First-principles data

A Ga atom occupying a Zn lattice site (GaZn) in zinc telluride (F-43m) (q = +1) was studied in DFT (r2SCAN), where its isotropic on-site force constant of Ga equals 7.6 eV/Å².